Calculated properties

RPA@r2SCAN predicts that Co2CuSi2 [R3m] (remark: doubtful: it includes the strain energy of another functional's geometry) has an E_form of -0.11 eV/atom.
SevenNet-l3i5 (machine-learned potential) gives tetragonal Zr4Ti4CuAg3 [I4mm, tetragonal] an E_form of -0.08 eV/atom.
r²SCAN predicts that orthorhombic Li2ZnGeS2Se2 [Fmm2, orthorhombic] has an E_form of -0.96 eV/atom.
PBEsol predicts that MnAl2Ge [P63/mmc] has an E_form of -0.19 eV/atom.
LDA gives trigonal Pb5ZnSTe5 [P3m1, trigonal] an E_form of -0.19 eV/atom.
PBEsol gives La2S2Te [Immm] an E_form of -1.95 eV/atom.
HSE06 gives tetragonal CsRbPdH4 [I-4m2, tetragonal] an E_form of -0.35 eV/atom.
HSE06 predicts that Ti3Pd2PtGe2Si [Amm2] (remark: doubtful: it includes the strain energy of another functional's geometry) has an E_form of -0.88 eV/atom.
r2SCAN+D3(BJ) gives C2N2O6S2 [C2/c] an E_form of -0.68 eV/atom.
SCAN+rVV10 predicts that tetragonal CuBSeS [P-4, tetragonal] (remark: doubtful: it includes the strain energy of another functional's geometry) has an E_form of -0.33 eV/atom.
PET-OMat-S (machine-learned potential) predicts that tetragonal V5MnFe4 [P4/mmm, tetragonal] has an E_form of -0.16 eV/atom.
MACE-MPA-0 (machine-learned potential) gives BaSrZr3O8 [Cm] an E_form of -3.38 eV/atom.
r²SCAN predicts that rhombohedral La2CoCuO6 [R-3, rhombohedral] has an E_form of -2.44 eV/atom.
HSE06 predicts that BaLi4Bi2 [R-3m] has an E_form of -0.80 eV/atom.
AM05 gives InSn3 [I-42d] an E_form of 0.01 eV/atom.
r²SCAN predicts that tetragonal La4O3 [I4/mmm, tetragonal] has an E_form of -2.63 eV/atom.
MACE-MPA-0 (machine-learned potential) gives monoclinic Ta2V4FeIr [Pm, monoclinic] an E_form of -0.26 eV/atom.
PET-OMat-S (machine-learned potential) gives AsS [P63mc] (remark: doubtful: it includes the strain energy of another functional's geometry) an E_form of 0.37 eV/atom. In experiments on As4S4 (α, monoclinic, P21/c), the formation enthalpy is -146 kJ/mol (298.15 K).
MS1 predicts that orthorhombic In2Al2NP3 [Pmm2, orthorhombic] has an E_form of -0.44 eV/atom.
HSE06 gives monoclinic SnSeTe [C2/m, monoclinic] (remark: doubtful: it includes the strain energy of another functional's geometry) an E_form of -0.13 eV/atom.
HSE06 gives SrZn2Te3 [P-3m1] (remark: doubtful: it includes the strain energy of another functional's geometry) an E_form of -0.73 eV/atom.
PBEsol gives hexagonal Sb3Te4 [P6_3/m, hexagonal] an E_form of 0.05 eV/atom.
PET-MAD-S 1.6 (machine-learned potential) gives rhombohedral Na2AgTlF6 [R3, rhombohedral] an E_form of -2.27 eV/atom.
PBEsol predicts that Mg2ScNbO6 [Fm-3m] has an E_form of -2.48 eV/atom.
r²SCAN gives Zn7Al3 [C2/m] an E_form of 0.04 eV/atom.
BEEF-vdW gives monoclinic IrAsO4 [C2/c, monoclinic] an E_form of -0.85 eV/atom.
LDA gives monoclinic Cd2Al3GaSe8 [C2, monoclinic] (remark: doubtful: it includes the strain energy of another functional's geometry) an E_form of -0.71 eV/atom.
LDA predicts that WMoTe4 [Cmm2] (remark: doubtful: it includes the strain energy of another functional's geometry) has an E_form of -0.18 eV/atom.
PBEsol gives rhombohedral Mg3Ru2In2 [R-3m, rhombohedral] an E_form of -0.07 eV/atom.
PBEsol gives orthorhombic Sr2Cr3O5 [Cmmm, orthorhombic] an E_form of -1.97 eV/atom.
PBEsol gives hexagonal LaPt [P6_3/mmc, hexagonal] an E_form of -1.05 eV/atom. Experimentally, LaPt (Cmcm) has a formation enthalpy of -199 kJ/mol, or -1.03 eV/atom (298 K, high temperature calorimetry).
r²SCAN predicts that rhombohedral TlUF6 [R-3, rhombohedral] has an E_form of -3.41 eV/atom.